Simulation summary

| compound | symmetry | system | method | mean NN distance [Å] | geometric slab thickness excluding atomic radii [Å] | shortest interatomic distance [Å] |
|---|---|---|---|---|---|---|
| ilmenite CdSnO3 | R-3 | (0001) surface, 19.7 Å film | DFT-LDA | 2.069 | 17.70 | 2.024 |
| AuCuSn2 (010) surface | Pnnm, No. 58 | 14.6 Å slab | DFT (PBEsol) | 2.659 | 12.93 | 2.600 |
| FeCoB2 (100) surface | I-4m2, No. 119 | 4.4 Å slab | DFT (PBEsol) | 1.917 | 2.865 | 1.778 |
| HfZr2CN2 (10-10) surface | P-3m1, No. 164 | 11.2 Å slab | DFT (PBEsol) | 2.171 | 9.932 | 2.016 |